Simulation summary

crystal; case; functional; result
gaseous [AlMe2(OMe)]2; -; PBE0-D3(BJ); "electric dipole moment 0.05 D; E_HOMO -7.03 eV; computed HOMO-LUMO energy gap 6.64 eV; ZPE 601.3 kJ mol⁻¹; absolute entropy at 298 K (standard state) 577 J/(mol K); harmonic frequency of the mode with the highest IR intensity 717 cm^-1"
single gas-phase pair of neutral Cs and Hf atoms; most stable electronic state found, plus sign indicates excess positive charge on the Hf side; scalar-relativistic r²SCAN; "dipole moment μ at an interatomic distance of 1.5 Å -0.76 D; dipole moment μ at an interatomic distance of 1.6 Å -1.03 D; dipole moment μ at an interatomic distance of 1.8 Å -1.38 D; dipole moment μ at an interatomic distance of 2 Å -2.47 D; dipole moment μ at an interatomic distance of 2.2 Å -4.04 D; dipole moment μ at an interatomic distance of 2.4 Å -5.54 D"
gaseous Hf(OSi(NH2)3)(MeCp)(CH3)2; -; ωB97X-D3(BJ); electric dipole moment 1.95 D
single gas-phase pair of neutral Na and Pb atoms; most stable electronic state found, plus sign indicates excess positive charge on the Pb side; scalar-relativistic r²SCAN; "dipole moment μ at an interatomic distance of 2 Å -3.85 D; dipole moment μ at an interatomic distance of 2.2 Å -4.67 D; dipole moment μ at an interatomic distance of 2.4 Å -5.33 D; dipole moment μ at an interatomic distance of 2.6 Å -5.89 D"